DFT results

At the HSE06-D3//r2SCAN+rVV10 level, AlHMe2 adsorbed on Si(100)-(2×1), with one OH and one H on each dimer, and every OH on the same side of the row (non-dissociative adsorption, θ = 0.85 nm⁻²) (remark: not checked against measurements; counts from the monomer, though the vapour can be largely dimers) shows an adsorption energy (negative if bound) of -1.47 eV.
At the DFT (PBEsol) level, CsCl-type LuPd (remark: not checked against measurements; the phonons aren't converged) shows a product ρλ of resistivity and mean free path (constant mean free path) of 8.31 ×10⁻¹⁶ Ω m².
According to LAK on r2SCAN geometries, an O atom (bonded to 2 In and 1 Zn; 3.18 Å from the defect) at an O vacancy (charge 0; the missing O was bonded to 1 In, 1 Ga and 1 Zn; nearest metals In at 1.8 Å, Zn at 1.9 Å, Ga at 2.3 Å, In at 2.9 Å and In at 3.5 Å) in amorphous InGaZnO4 (remark: such values missed their lab check; a learned potential made the glass) has a quadrupole coupling C_Q of ¹⁷O of 4.36 MHz.
According to ωB97M-V/SMD//B3LYP-D4 with no outer waters, aqueous [Ag(NH3)4]⁺ (tetrahedral, singlet) has a Wiberg bond order from Ag to ammonia of 0.14.